LDA (VWN) gives MgHfPtZn (F-43m) (+1.5% biaxial strain in the (001) plane, other dimensions held) a computed band-gap energy of 0.0 eV.
hybrid DFT (HSE06) gives Ba₂SrCa (#99) a computed band-gap energy of 0.0 eV.
DFT (PBEsol) predicts that MgZn₇S₆Se₂ (#156) has a computed band-gap energy of 1.5 eV.
LAK gives AlB₄P₄Sb (#82) a computed band-gap energy of 1.6 eV.
HISS predicts that La₄Cu₃Ge (#25) (biaxial ε∥ = +0.8%, (001) plane) has a computed band-gap energy of 0.0 eV.
hybrid DFT (HSE06) gives SrPbSe2 (P4/mmm) a computed band-gap energy of 1.3 eV.
vdW-DF3-opt1 predicts that wurtzite beryllium telluride (biaxial ε∥ = +0.75%, (112̄0) plane) has a computed band-gap energy of 2.1 eV. Experimentally, unstrained BeTe (F-43m) has a band gap of 2.8 eV (indirect).
vdW-DF3-opt1 predicts that Nb₂MoRu (#225) has a computed band-gap energy of 0.0 eV.
DFT-LDA gives PtNiCu₂Al₄ (#47) a computed band-gap energy of 0.0 eV.
DFT-LDA predicts that Hg₃BiClI₂ (#6) has a computed band-gap energy of 0.0 eV.
HISS predicts that In3GaAsPSb2 (Cm) has a computed band-gap energy of 0.5 eV.
HISS predicts that In₄SSeTe₄ (#6) has a computed band-gap energy of 0.3 eV.
hybrid DFT (HSE06) gives Li₂Ga₂S₃Se (#5) a computed band-gap energy of 3.9 eV.
HSE03 predicts that TiAg₂Au (#69) has a computed band-gap energy of 0.0 eV.
r2SCAN+rVV10 gives indium(I) selenide (#164) (biaxial ε∥ = -0.5%, (112̄0) plane) a computed band-gap energy of 0.0 eV.
hybrid DFT (HSE06) gives AlGa₃Se₆ (#1) (using the AlGa₃S₆ cell parameters) a computed band-gap energy of 2.1 eV.